First-principles data

TlHI2 (space group C2/c) by r²SCAN+rVV10 => avg. NN distance at the Tl site (2 neighbors) 3.051 Å